Simulation summary

Crystal; Space group; Case; Functional; Remark; Result
NiGeSb; R-3m; -; PBEsol+DMFT; -; "largest long-lived d-shell local moment in the paramagnetic state 0.000 μ_B; maximum short-time (τ = 0) d-shell moment 0.970 μ_B; mass enhancement factor 1.071"
LaMnAsO6; P312; -; PBEsol+DMFT; -; "largest long-lived d-shell local moment in the paramagnetic state 2.959 μ_B; maximum short-time (τ = 0) d-shell moment 3.160 μ_B"
Ni3SnN; Pm-3m; +1.5% biaxial strain in the (111) plane; PBEsol+DMFT; -; "largest long-lived d-shell local moment in the paramagnetic state 0.076 μ_B; maximum short-time (τ = 0) d-shell moment 1.018 μ_B; mass enhancement factor 1.318"
L12 FePt3; Pm-3m; -1.5% uniaxial strain along [110]; PBEsol+DMFT; not the ground state; "largest long-lived d-shell local moment in the paramagnetic state 2.896 μ_B; maximum short-time (τ = 0) d-shell moment 3.037 μ_B"
MoNiGe; P-6m2; -; PBEsol+DMFT; -; "largest long-lived d-shell local moment in the paramagnetic state 0.263 μ_B; maximum short-time (τ = 0) d-shell moment 1.787 μ_B; mass enhancement factor 1.291"
Fe2Co; P-3m1; -; PBEsol+DMFT; -; "largest long-lived d-shell local moment in the paramagnetic state 2.160 μ_B; maximum short-time (τ = 0) d-shell moment 2.527 μ_B"
Hf2TiGeC4; P3m1; on the lattice of Hf2TiSiC4; PBEsol+DMFT; -; "largest long-lived d-shell local moment in the paramagnetic state 0.038 μ_B; maximum short-time (τ = 0) d-shell moment 1.465 μ_B"
MnPd2PtO6; Cmmm; -; PBEsol+DMFT; -; "largest long-lived d-shell local moment in the paramagnetic state 4.794 μ_B; maximum short-time (τ = 0) d-shell moment 4.816 μ_B"
ZrTiPt; P4/nmm; -; PBEsol+DMFT; -; "largest long-lived d-shell local moment in the paramagnetic state 0.099 μ_B; maximum short-time (τ = 0) d-shell moment 1.630 μ_B; mass enhancement factor 1.075"
PdV; Pm-3m; -; PBEsol+DMFT; -; "largest long-lived d-shell local moment in the paramagnetic state 2.410 μ_B; maximum short-time (τ = 0) d-shell moment 2.879 μ_B"
Sr2PtCo3; R-3m; -; PBEsol+DMFT; -; "largest long-lived d-shell local moment in the paramagnetic state 1.170 μ_B; maximum short-time (τ = 0) d-shell moment 1.667 μ_B; mass enhancement factor 3.879"
AgCr4NiTe8; F-43m; -; PBEsol+DMFT; -; "largest long-lived d-shell local moment in the paramagnetic state 3.234 μ_B; maximum short-time (τ = 0) d-shell moment 3.468 μ_B"
TiZrSn2Sb2; P4mm; -; PBEsol+DMFT; -; "largest long-lived d-shell local moment in the paramagnetic state 0.127 μ_B; maximum short-time (τ = 0) d-shell moment 1.660 μ_B; mass enhancement factor 1.080"
ZrTiCu; I4mm; -; PBEsol+DMFT; -; "largest long-lived d-shell local moment in the paramagnetic state 0.112 μ_B; maximum short-time (τ = 0) d-shell moment 1.655 μ_B; mass enhancement factor 1.092"
γ′-trinickel aluminide; Pm-3m; [001] axis strained uniaxially by +2%; PBEsol+DMFT; -; "largest long-lived d-shell local moment in the paramagnetic state 0.155 μ_B; maximum short-time (τ = 0) d-shell moment 1.002 μ_B; mass enhancement factor 1.664"
NbMo2Si6; C222; -2% (001) biaxial strain; PBEsol+DMFT; -; "largest long-lived d-shell local moment in the paramagnetic state 0.096 μ_B; maximum short-time (τ = 0) d-shell moment 1.697 μ_B; mass enhancement factor 1.086"
MgFeO2; I4_1/amd; -; PBEsol+DMFT; -; "largest long-lived d-shell local moment in the paramagnetic state 3.846 μ_B; maximum short-time (τ = 0) d-shell moment 3.865 μ_B"
MnCo2Pd; P4mm; at 6 gigapascals; PBEsol+DMFT; -; "largest long-lived d-shell local moment in the paramagnetic state 3.678 μ_B; maximum short-time (τ = 0) d-shell moment 3.812 μ_B"
CoZnSn2O6; R3; -; PBEsol+DMFT; -; "largest long-lived d-shell local moment in the paramagnetic state 2.872 μ_B; maximum short-time (τ = 0) d-shell moment 2.896 μ_B"
TaRu2Ge; Fm-3m; -; PBEsol+DMFT; -; "largest long-lived d-shell local moment in the paramagnetic state 0.227 μ_B; maximum short-time (τ = 0) d-shell moment 1.476 μ_B; mass enhancement factor 1.234"
Hf2MoN; Immm; -; PBEsol+DMFT; -; "largest long-lived d-shell local moment in the paramagnetic state 0.193 μ_B; maximum short-time (τ = 0) d-shell moment 1.783 μ_B; mass enhancement factor 1.110"
Sc2Ti3N4; P-3m1; -; PBEsol+DMFT; -; "largest long-lived d-shell local moment in the paramagnetic state 0.136 μ_B; maximum short-time (τ = 0) d-shell moment 1.496 μ_B; mass enhancement factor 1.159"
Li2Ni4As3P; Amm2; -; PBEsol+DMFT; -; "largest long-lived d-shell local moment in the paramagnetic state 0.064 μ_B; maximum short-time (τ = 0) d-shell moment 0.988 μ_B; mass enhancement factor 1.258"
MgMnCo2; P4/mmm; -; PBEsol+DMFT; -; "largest long-lived d-shell local moment in the paramagnetic state 2.827 μ_B; maximum short-time (τ = 0) d-shell moment 3.171 μ_B"